{"compound": "Pt(111) surface with a 1/4 ML (2×2) oxygen overlayer in fcc hollow sites", "system": "surface Pt atom (bonded to 9 Pt, and to O of the adsorbate; 1.2 Å below the adsorbate-free surface's top heavy atom) beside reacted acetic acid (split into C2H3O (on O and Pt) and OH (on Pt)), θ = 0.94 nm⁻²", "method": "RPBE ΔSCF on r2SCAN+rVV10 geometries", "remark": "other products may be lower", "Pt 4f7/2 core-level binding energy (CLBE, Fermi-level reference, aligned to one measured peak) [eV]": 71.12, "Pt 4f7/2 BE shift from the substrate signal [eV]": 0.06}